First-principles data

| Crystal | Space group | Theory | Remark | Result |
|---|---|---|---|---|
| Nb2AuAgSe4 | P-3m1 | r2SCAN meta-GGA | - | ωp 1.14 eV; square root of the mean-square Fermi velocity 2.82 ×10⁵ m/s; product of resistivity and mean free path 114 ×10⁻¹⁶ Ω m²; ħω_p,min 1.12 eV; Drude plasma energy (maximum over directions) 1.16 eV; ρλ product along the best axis 100 ×10⁻¹⁶ Ω m² |
| Ag4Mg2YLa | R-3m | r2SCAN meta-GGA | - | Vzz(Mg) 1.15 ×10²¹ V/m²; asymmetry parameter η of the Mg EFG tensor 0.00; size of the Mg NMR quadrupolar coupling CQ 5.55 MHz; highest ν_NQR(Mg) 1.67 MHz |
| IrAuAc2O8 | P-1 | r2SCAN meta-GGA | - | mean atoms-in-molecules (AIM) charge on Au 1.09 e; mean atoms-in-molecules (AIM) charge on Ac 2.36 e; mean atoms-in-molecules (AIM) charge on Ir 2.36 e; mean atoms-in-molecules (AIM) charge on O -1.02 e |
| Sc4Ni2ZnGa | R-3m | r2SCAN meta-GGA | - | modulus of rigidity 46.1 GPa; Young's modulus 120 GPa; Poisson's coefficient ν 0.30; ρ_calc 5.25 g/cc; bulk modulus under hydrostatic loading 99.9 GPa; universal elastic anisotropy (AU) 0.28 |
| Ba3InHf2O9 | P-3m1 | r2SCAN meta-GGA | - | T_Curie 77 K; mean-field critical temperature 98 K; Weiss temperature θW 98 K; energy span of the magnon dispersion 620 meV |
| HoSm2K3O6 | C2/m | r2SCAN meta-GGA | 4f levels left out | E_above_hull 3 meV atom⁻¹; ρ_calc 5.65 g/cc |
| Y2CuAl | Fm-3m | r2SCAN meta-GGA | - | reflectance at 450 nm 45 %; reflectance at 550 nm 44 %; reflectance at 633 nm 51 %; reflectance at 650 nm 52 % |
| OsBr3Cl | Cc | r2SCAN+rVV10 | - | Vzz(Cl) 17.1 ×10²¹ V/m²; asymmetry parameter η of the Cl EFG tensor 0.21; size of the Cl NMR quadrupolar coupling CQ 33.8 MHz; highest ν_NQR(Cl) 17.0 MHz |